Simulation summary

Compound; Symmetry; Method; Fermi-level DOS including spin-orbit effects [per eV per atom]; Cohesive energy including spin-orbit coupling [eV/atom]
RuIrO4; Cmmm; r²SCAN; 0.35; 5.07